Calculated properties

LAK on r2SCAN geometries predicts that α-phase Ga2O3 (space group R-3c) with 6.25% of the Ga atoms replaced by Ge (2.6×10²¹ cm⁻³) (periodic array of neutral dopants, at the undoped r2SCAN lattice, no spin-orbit coupling) (remark: the same calculation in HSE06 missed its lab check) has an EF − EV of 5.370 eV, a conduction-electron optical mass m_opt of 0.535 m_0 and a bare plasma energy of 2.58 eV.

TASK on r2SCAN geometries predicts that CdSe:Al (wurtzite, P6₃mc) with Al replacing 1.39% of the Cd atoms (2.4×10²⁰ cm⁻³) (periodic array of neutral dopants, at the undoped r2SCAN+rVV10 lattice, no spin-orbit coupling) (remark: the same calculation in HSE06 missed its lab check) has an EF − EV of 2.746 eV, an optical band gap widening of 0.756 eV, a conduction-electron optical mass m_opt of 0.276 m_0 and a bare plasma energy of 1.11 eV.

r2SCAN meta-GGA predicts that MgZnO2 (Pmc21) with Si on 6.25% of the Zn sites (1.3×10²¹ cm⁻³) (ordered alloy, periodic array of neutral dopants, at the undoped r2SCAN lattice, no spin-orbit coupling) (remark: the same calculation in HSE06 missed its lab check) has an EF − EV of 4.077 eV, an optical band gap widening of 1.444 eV, a conduction-electron optical mass m_opt of 0.609 m_0 and a bare plasma energy of 2.45 eV.

r2SCAN meta-GGA predicts that ZnO (P63mc) with Mo on 6.25% of the Zn sites (2.6×10²¹ cm⁻³) (periodic array of neutral dopants, at the undoped r2SCAN lattice, site symmetry m, no spin-orbit coupling) (remark: the same calculation in HSE06 missed its lab check; another form is close in energy, and other methods may prefer it; the Fermi level is uncertain) has an EF − EV of 2.878 eV and an optical band gap widening of 1.864 eV.

LAK on r2SCAN geometries gives tin-doped InSb (F-43m) with a dopant concentration of 9.0×10²⁰ atoms/cm³ (6.25% of the indium replaced) (periodic array of neutral dopants, at the undoped r2SCAN+rVV10 lattice, no spin-orbit coupling) (remark: the same calculation in HSE06 missed its lab check; the sampled k-points may miss some valleys) an EF − EV of 1.170 eV and an optical band gap widening of 0.894 eV.

TASK on r2SCAN geometries predicts that In2O3:Br (Ia-3, [Br] = 4.8×10²⁰ cm⁻³, 1.04% of O sites) (periodic array of neutral dopants, at the undoped r2SCAN lattice, no spin-orbit coupling) (remark: the same calculation in HSE06 missed its lab check) has an EF − EV of 3.405 eV, an optical band gap widening of 0.749 eV, a conduction-electron optical mass m_opt of 0.345 m_0 and a bare plasma energy of 1.38 eV.

HSE06 on r2SCAN geometries predicts that BP (F-43m) with S on 6.25% of the P sites (2.7×10²¹ cm⁻³) (periodic array of neutral dopants, at the undoped r2SCAN lattice, no spin-orbit coupling) (remark: this method missed its lab check) has an EF − EV of 2.393 eV, a conduction-electron optical mass m_opt of 0.436 m_0 and a bare plasma energy of 2.91 eV.

LAK on r2SCAN geometries predicts that In2O3 (Ia-3) with H on 1.04% of the O sites (4.8×10²⁰ cm⁻³) (periodic array of neutral dopants, at the undoped r2SCAN lattice, no spin-orbit coupling) (remark: the same calculation in HSE06 missed its lab check) has an EF − EV of 2.773 eV, an optical band gap widening of 0.865 eV, a conduction-electron optical mass m_opt of 0.353 m_0 and a bare plasma energy of 1.37 eV.

TASK on r2SCAN geometries gives InSb (F-43m) with Si on 6.25% of the In sites (9.0×10²⁰ cm⁻³) (periodic array of neutral dopants, at the undoped r2SCAN+rVV10 lattice, no spin-orbit coupling) (remark: the same calculation in HSE06 missed its lab check; the Fermi level is uncertain; the sampled k-points may miss some valleys) an EF − EV of 1.364 eV and an optical band gap widening of 1.058 eV.